Computed values

crystal & system & functional & remark & log10 k_b (s⁻¹ per site, unit coverages) at 300 °C \\
\hline
surface reaction CH₃CH₂I* → CH₂CH₂I* + H* over Ru(0001) in the presence of 2.5 adsorbed acac groups per nm² & 1.59 nm² cell, acac: acetylacetonate & harmonic transition-state theory on rev-vdW-DF2 & this method missed its lab check on clean surfaces' barriers; an adsorbed state may be short-lived; the barrier may be too high, as the path starts above the reactants' lowest state & 2.8 \\